Formula & Space group & Theory & Calculated bandgap energy [eV] \\
\hline
Hf3ZrO8 & Cm & hybrid DFT (HSE06) & 4.8 \\